Calculated properties

formula  symmetry  functional  result
SrIn₂Ge  P2₁/m, #11  r2SCAN  width of the hyperbolic frequency range 0.00 eV; mean interband ε″ (800–2500 nm) 33
Sr₂Ag₂In  C2/c, #15  r2SCAN  lightness (L*) 85; a* -2; b* value 5; CIELAB chroma C* 5
AcRhH₆  R3̄m, #166  r2SCAN  volume 10 Å³ per atom
HfNbZn₄  F4̄3m, #216  r2SCAN  incompressibility 136 GPa